compound & space group & case & observed & functional & result \\
\hline
orthorhombic Au3InS2 & Pmma & - & - & GGA-PBEsol & density 8.045 g/cm³; mean distance to the nearest neighbour 2.390 Å; lattice constant a 8.123 Å; lattice constant b 5.878 Å; lattice constant c 6.656 Å; mean distance from the S site to its first shell of neighbours 2.292 Å \\
antifluorite Li2S & Fm-3m & +2% biaxial strain in the (001) plane & unstrained Li2S (Fm-3m): density 1.66 g/cm³ & GGA-PBEsol & density 1.637 g/cm³; mean distance to the nearest neighbour 2.474 Å; shortest distance from S to its first shell of neighbours 2.474 Å; longest distance from S to its first shell of neighbours 2.474 Å; strain normal to the (001) plane -0.901 % \\
cubic K & Im-3m & - & density 862 kg/m³ (293 K) & GGA-PBE & density 0.881 g/cm³ \\
cubic NiHfSi & F-43m & (001) in-plane biaxial strain of -1.5% & - & GGA-PBE & density 9.284 g/cm³; mean distance to the nearest neighbour 2.489 Å; shortest distance from Hf to its first shell of neighbours 2.489 Å; longest distance from Hf to its first shell of neighbours 2.489 Å; strain normal to the (001) plane 1.134 % \\
orthorhombic SbAlN2 & Pmc21 & - & - & GGA-PBEsol & density 4.568 g/cm³; mean distance to the nearest neighbour 1.911 Å; lattice constant a 3.233 Å; lattice constant b 7.895 Å; lattice constant c 5.035 Å; mean distance from the Sb site to its 4 nearest neighbours 2.371 Å \\
tetragonal Co2FeMn & P4/mmm & - & - & GGA-PBEsol & density 8.544 g/cm³; mean distance to the nearest neighbour 2.435 Å; lattice constant a 3.980 Å; lattice constant c 2.806 Å; mean distance from the Mn site to its 8 nearest neighbours 2.435 Å \\
rhombohedral TiLi8O6 & R-3 & - & - & GGA-PBEsol & density 2.694 g/cm³; mean distance to the nearest neighbour 1.922 Å; lattice constant a 5.342 Å; lattice constant c 14.92 Å; mean distance from the Ti site to its 6 nearest neighbours 1.999 Å \\
orthorhombic Pd3Rb2Te4 & Fddd & - & - & GGA-PBEsol & density 6.081 g/cm³; mean distance to the nearest neighbour 2.872 Å; lattice constant a 6.774 Å; lattice constant b 11.67 Å; lattice constant c 27.64 Å; mean distance from the Te site to its 3 nearest neighbours 2.616 Å \\
InTe & P63/mmc & - & InTe (tetragonal, I4/mcm): density 6.29 g/cm³ & PBE+D3(BJ) & density 5.682 g/cm³; mean distance to the nearest neighbour 2.825 Å; lattice constant a 4.313 Å; lattice constant c 17.59 Å; mean distance from the Te site to its 3 nearest neighbours 2.860 Å \\
trigonal ordered TaWSe2.5Te1.5 & P3m1 & - & - & rev-vdW-DF2 & density 8.988 g/cm³; mean distance to the nearest neighbour 2.627 Å; lattice constant a 3.468 Å; lattice constant c 26.73 Å; mean distance from the Ta site to its 6 nearest neighbours 2.647 Å \\
K2RbBiF6 & Fm-3m & - & - & r²SCAN & density 3.535 g/cm³; mean distance to the nearest neighbour 2.520 Å; lattice constant a 9.706 Å; mean distance from the F site to its 2 nearest neighbours 2.426 Å \\
α-PbO & P4/nmm & - & density 9.3 g/cm³ (litharge (tetragonal)), a = 3.98, c = 5.023 Å (α-PbO litharge, tetragonal) & rev-vdW-DF2 & density 9.046 g/cm³; mean distance to the nearest neighbour 2.341 Å; lattice constant a 4.033 Å; mean distance from the Pb site to its 4 nearest neighbours 2.341 Å \\